Calculated properties

Pb (Fm-3m) by LAK → density of states within about 0.4 eV of the Fermi energy 0.474 states/eV per atom
AlB2-type HfB2 by WC → density of states within about 0.4 eV of the Fermi energy 0.088 states/eV per atom